Simulation summary

At the HSE level, W3Ti2C2N3 [P3m1] shows a density of states within about 0.2 eV of the Fermi level of 0.207 states/eV per atom, a spin polarisation near the Fermi level of -69.39 % and a largest spin moment on one atom of 0.513 μB.
According to DFT-LDA, SrAg3Ga2 [P6/mmm] (on the lattice of SrPt3Ga2) has a density of states within about 0.2 eV of the Fermi level of 0.504 states/eV per atom.
At the HSE level, ordered MoGe0.5Si1.5 [Pmm2] (on the lattice of Ti2GeSi3) shows a density of states within about 0.2 eV of the Fermi level of 0.237 states/eV per atom.
At the DFT-LDA level, CuNiTe [F-43m] (at 20 GPa) shows a density of states within about 0.2 eV of the Fermi level of 0.394 states/eV per atom and a mean Fermi velocity of 7.583 10⁵ m/s.